| compound | symmetry | case | method | remark | result |
|---|---|---|---|---|---|
| trigonal Fe2 Mn1 Pt1 | P3m1 | - | GGA-PBE | doubtful | average nearest-neighbor distance 2.541 Å; lattice parameter along the a axis 2.638 Å; lattice constant c 8.494 Å; average nearest-neighbor distance at the 12-coordinate Pt site 2.666 Å |
| HfTiVN3 | I4mm | +2.4% biaxial strain in the (001) plane, other dimensions held | GGA-PBEsol | - | average nearest-neighbor distance 2.063 Å; shortest Ti–X distance (X in the first shell) 1.995 Å; first-shell Ti bond distance (max.) 2.294 Å |
| Hf2 Se6 V1 | - | atomically thin sheet, isotropic in-plane strain of -2.4% | GGA-PBEsol | - | average nearest-neighbor distance 2.555 Å; thickness d from the bottommost to the topmost atom 3.304 Å; shortest Hf–X distance (X in the first shell) 2.590 Å; first-shell Hf bond distance (max.) 2.662 Å |
| PbV2O6 | Pnma | +2.4% shear strain between [001] and [010] | GGA-PBEsol | - | average nearest-neighbor distance 1.805 Å; shortest O–X distance (X in the first shell) 1.615 Å; first-shell O bond distance (max.) 2.043 Å |
| tetragonal Cd1 Mo1 O6 Te1 | P$\bar{4}$2$_1$m | +2.4% (001) biaxial strain, out-of-plane dimension fixed | rev-vdW-DF2 | - | average nearest-neighbor distance 1.884 Å; shortest Mo–X distance (X in the first shell) 1.727 Å; first-shell Mo bond distance (max.) 1.886 Å |
| trigonal In2 N3 Y1 | P$\bar{3}$m1 | at the lattice parameters of YSc$_2$N$_3$ | GGA-PBE | - | average nearest-neighbor distance 2.323 Å; average nearest-neighbor distance at the 6-coordinate In site 2.321 Å |
| α-PbO2-type titania | - | +1.5% (100) biaxial strain, out-of-plane dimension fixed | GGA-PBE | - | average nearest-neighbor distance 1.886 Å; shortest O–X distance (X in the first shell) 1.886 Å; first-shell O bond distance (max.) 2.161 Å |
| orthorhombic ordered Sn$_{0.5}$Ge$_{0.5}$ | Imm2 | +1% (001) biaxial strain, out-of-plane dimension fixed | GGA-PBE | - | average nearest-neighbor distance 2.614 Å; shortest Sn–X distance (X in the first shell) 2.705 Å; first-shell Sn bond distance (max.) 2.884 Å |
| rhombohedral Ag2 Nb2 O3 Se3 | R3 | at the lattice parameters of Na$_2$Nb$_2$O$_3$Se$_3$ | GGA-PBE | - | average nearest-neighbor distance 2.245 Å; average distance from the Ag site to its first coordination shell 2.886 Å |
| GaAlP2 | P-4m2 | +1.5% uniaxial strain along [001], other dimensions held | GGA-PBEsol | - | average nearest-neighbor distance 2.373 Å; shortest Al–X distance (X in the first shell) 2.376 Å; first-shell Al bond distance (max.) 2.376 Å |
| tetragonal Nb3 O9 Pb2 Sn1 | P4/mmm | shear strain of +1.5% between the [001] and [100] directions | GGA-PBEsol | - | average nearest-neighbor distance 2.175 Å; shortest Nb–X distance (X in the first shell) 2.006 Å; first-shell Nb bond distance (max.) 2.025 Å |
| LaLuTa2S8 | Cm | on the lattice of LaScTa2S8 | GGA-PBE | - | average nearest-neighbor distance 2.428 Å; average nearest-neighbor distance at the 5-coordinate Lu site 2.599 Å |